- germanium dangling bond with two Si back-bonds and one Ge back-bond near the SiO2/Si0.25Ge0.75(001) interface, Si0.25Ge0.75 relaxed, 0.9 Å into the Si0.25Ge0.75 from interface 1, total charge 0, reaction: Ge• + H2O → Ge-OH + H: HISS (remark: one path at one site in one model; the released atom ends up bonded, not free; the products have a lower arrangement; not checked against measurements) energy of the reaction-path end point relative to the neutral dangling bond and H2O at infinite separation 0.67 eV